Calculated properties

Ge₄N₈SiSn (space group No. 6) | PBEsol (remark: doubtful) | enthalpy of formation -0.20 eV/atom
Na₃NbO₉Ta₂ (space group No. 164) | LDA (remark: doubtful: it includes the strain energy of another functional's geometry) | enthalpy of formation -2.89 eV/atom
RuPt2RhNi2 (space group C2) | SevenNet-0 (machine-learned potential) | enthalpy of formation 0.02 eV/atom
HfZr2C3 (space group Immm) | SevenNet-0 (machine-learned potential) | enthalpy of formation -0.91 eV/atom